According to r2SCAN meta-GGA, the (011) facet of Al3AgSc4 (Pmmm) (ScAl termination above ScAl and ScAl) has a work function Φ of 3.60 eV.

According to r2SCAN meta-GGA, the (11-20) facet of CuPdIrMg3Y3 (P-6) (Y termination above Y and IrPdCu) has a work function Φ of 2.97 eV.

At the r2SCAN meta-GGA level, the (010) surface of YPdGe (Imm2) (ending in 2 Y over PdGe) shows a work function Φ of 3.20 eV.

According to r2SCAN meta-GGA, the (100) facet of SnZnCu2Se2S2 (Fmm2) (Cu2S2 termination above ZnSnSe2) has a work function Φ of 5.61 eV.

According to r2SCAN meta-GGA, the (001) facet of V4NiS8 (C2/m) (S termination above S and 2 V) has a work function Φ of 5.98 eV.

At the r2SCAN meta-GGA level, the (10-10) facet of PtZnAsO6 (P-31c) (AsO2 (out of PtAsO2) termination above 2 O, Pt (out of PtAsO2) and 2 O) shows a work function Φ of 6.54 eV.

According to r2SCAN meta-GGA, the (112) facet of In5RhDy (P4/mmm) (2 In termination above DyRhIn) has a work function Φ of 4.22 eV.

According to r2SCAN meta-GGA, the (10-11) surface of CaCu5-type YCu5 (P6/mmm) (ending in half a plane of Cu over Cu and Cu) has a work function Φ of 4.24 eV.

According to r2SCAN meta-GGA, the (111) facet of AuPt4Ca (F-43m) (Ca termination above Pt) has a work function Φ of 3.27 eV.

According to r2SCAN meta-GGA, the (101) facet of AlCu3Se4 (I-42m) (Se termination above Cu, Se and Al) has a work function Φ of 6.00 eV.

At the r2SCAN meta-GGA level, the (100) surface of Pd3Ga7 (Im-3m) (ending in 2 Ga (out of PdGa4) over 2 Ga) shows a work function Φ of 4.37 eV.

According to r2SCAN meta-GGA, the (001) surface of TbGa (Cmcm) (ending in TbGa over TbGa) has a work function Φ of 3.28 eV.

At the r2SCAN meta-GGA level, the (10-10) facet of SnGa5SrBa4 (P-6m2) (half a layer of Ba termination above 2 Ga) shows a work function Φ of 2.11 eV.

At the r2SCAN meta-GGA level, the (0001) facet of Zr4AlN3 (P63/mmc) (Al termination above Zr) shows a work function Φ of 4.02 eV.

At the r2SCAN meta-GGA level, the (100) facet of IrMgP (P21/c) (MgP termination above Ir) shows a work function Φ of 3.84 eV.

According to r2SCAN meta-GGA, the (1-21) facet of NiCu4Si2S7 (P1) (5 S (out of 7 S) termination above Cu4NiSi2) has a work function Φ of 5.27 eV.